First-principles data

Q: What does DFT (LDA) give for silver copper sulfide (AgCuS) (Cmcm) (under biaxial strain of -3.6% in the (010) plane) (remark: doubtful: it relaxed to a cell whose proportions differ from the given one's by over 8%)?
A: The strain energy E$_{s}$ is 12.43 meV per atom and the average of the two in-plane principal stresses (tension taken as positive) is -3.534 GPa.